With PBEsol, we obtain for K2GeBr4 in C2/m (-1% biaxial strain in the (001) plane) (remark: without LO-TO splitting) an ω_max(Γ) of 159 cm^-1.
With PBEsol, we obtain for Be3N2 in P63/mmc (+2.4% biaxial strain in the (0001) plane, other dimensions held) a lowest ω_opt(Γ) (< 0 if imaginary) of 205.9 cm^-1.
Calculations on Al2In3AsN2P2 in Cm with r2SCAN yield an E_form of -0.39 eV atom⁻¹.
Calculations on Sb2Se3S in Cm with PET-MAD-S 1.6+D3(BJ) (machine-learned potential) yield a K0 of 24 GPa.